Simulation summary

1. ordered In0.625Ga0.125Al0.25P0.75As0.25 in Cm, No. 8: LDA CBM effective mass 0.07 m₀